DFT results

BaMg2F6 (No. 225)
functional: r2SCAN meta-GGA
bulk modulus: 85 GPa

stannite-type Cu2HgSnSe4
functional: r²SCAN+rVV10
bulk modulus: 63 GPa

PrCrGe3 (No. 194)
functional: DFT (PBE)
bulk modulus: 93 GPa

Zr6NiSn2 (No. 189)
functional: r2SCAN meta-GGA
bulk modulus: 116 GPa

Cr3AlB2 (Pmm2), no spin
functional: r2SCAN meta-GGA
bulk modulus: 231 GPa

TlBiO2 (No. 13)
functional: r²SCAN+rVV10
bulk modulus: 29 GPa

CrCoB2 (No. 62)
functional: DFT (PBE)
bulk modulus: 244 GPa

LaRhSn2 (No. 63)
functional: DFT (PBE)
bulk modulus: 81 GPa

La2Rh2In (No. 127)
functional: r2SCAN meta-GGA
bulk modulus: 86 GPa

Na2NpO4 (No. 65)
functional: r2SCAN meta-GGA
bulk modulus: 45 GPa

Na2PtO2 (No. 71)
functional: r²SCAN+rVV10
bulk modulus: 82 GPa

YbCuGe (No. 194)
functional: r2SCAN meta-GGA
bulk modulus: 72 GPa

NbMo2CoB3 (No. 63)
functional: r2SCAN meta-GGA
bulk modulus: 302 GPa

NbCoAl (Cmcm)
functional: r2SCAN meta-GGA
bulk modulus: 173 GPa

CoRu2Be3 (No. 194)
functional: r2SCAN meta-GGA
bulk modulus: 231 GPa

K2Ge2TeO8 (No. 12)
functional: r²SCAN+rVV10
bulk modulus: 85 GPa

ThReO4(PO4) (No. 119)
functional: r2SCAN meta-GGA
bulk modulus: 65 GPa

GdTe (P-6m2)
functional: r2SCAN meta-GGA
bulk modulus: 61 GPa

LiPdSn4 (No. 140)
functional: r2SCAN meta-GGA
bulk modulus: 57 GPa

ilmenite-type NiMnO3
functional: DFT (PBE)
bulk modulus: 191 GPa

calcite-type LuBO3
functional: r2SCAN meta-GGA
bulk modulus: 160 GPa

ScPtAs (F-43m), no spin
functional: r2SCAN meta-GGA
bulk modulus: 130 GPa

CsTlHgSe2 (No. 26)
functional: r²SCAN+rVV10
bulk modulus: 21 GPa

marcasite-type RuP2 (No. 58)
functional: DFT (PBE)
bulk modulus: 189 GPa

Ba3MoB2O9 (P1)
functional: r2SCAN meta-GGA
bulk modulus: 44 GPa

NbKrIBr4 (P-1)
functional: r²SCAN+rVV10
bulk modulus: 10 GPa

CsRbPtC2 (No. 164)
functional: r²SCAN+rVV10
bulk modulus: 41 GPa

NaPN2 (No. 166)
functional: r2SCAN meta-GGA
bulk modulus: 178 GPa

CsAgCl2 (No. 63)
functional: r²SCAN+rVV10
bulk modulus: 25 GPa

W3MoC4 (No. 187)
functional: DFT (PBE)
bulk modulus: 376 GPa

AuTlAs (No. 14)
functional: r²SCAN+rVV10
bulk modulus: 43 GPa

SnNbS2 (No. 194)
functional: DFT (PBE)
bulk modulus: 71 GPa